Simulation summary

With rev-vdW-DF2, we obtain for an ordered monolayer of the phosphonic acid C6H2F5O3P (R-PO(OH)2 → RPO3H* + ½ H2, R = pentafluorophenyl) on bare Ta(110) substrate (4.35 molecules/nm², 2 per cell) (remark: not checked against measurements) an energy change per molecule on reaction of the gas with the uncoated surface (negative if energy is released) of -3.29 eV, an area-normalized reaction energy with respect to the uncoated substrate and the vapor (negative values favorable) of -14.3 eV/nm² and a WF of the uncoated surface of 4.98 eV.